DFT results

compound, system, method, remark, result
"TiO2(110) (rutile, clean surface)", "surface Ti atom (bonded to 5 O, and to O of the adsorbate; 1.3 Å below the adsorbate-free surface's top heavy atom; one of 2 alike) beside reacted acetic acid (split into C2H3O2 (on Ti) and H (on O)), surface coverage 0.87 nm⁻²", PBEsol ΔSCF on r2SCAN+rVV10 geometries, "other products may be lower; less sure, as electrons probably drifted into a level that the hole pulls down; less sure for a transition metal in a compound", ΔBE(Ti 2p3/2) vs. the substrate peak 0.18 eV
clean C54-TiSi2(001) slab, "surface Ti atom (bonded to 7 Si, and to S of the adsorbate; 0.1 Å below the adsorbate-free surface's top heavy atom) beside adsorbed atomic S, surface coverage 0.64 nm⁻²", RPBE ΔSCF on r2SCAN+rVV10 geometries, "its lab check passed, but had no case like this; the thin slab distorts; the surface is metastable, as it has a lower form", ΔBE(Ti 2p3/2) vs. the substrate peak 0.47 eV
TiN(111) with NH adsorbed at 100% of the lattice positions that the next N atoms would occupy, "Ti atom (in Cl2Ti; bonded to 2 Cl, and to 3 N of the surface) of the adsorbed product of the step N-TiCl3* + H → N-TiCl2* + HCl (earlier: TiCl4 binds at N-H and loses Cl as HCl), surface coverage 1.08 nm⁻²", PBEsol ΔSCF on r2SCAN+rVV10 geometries, not checked against measurements; an idealized termination; the product may have lower forms; less sure for a transition metal in a compound, XPS chemical shift of Ti 2p3/2 vs. Ti bonded to 4 Cl in TiCl4(g) (adsorbate-free surface work function added) -6.75 eV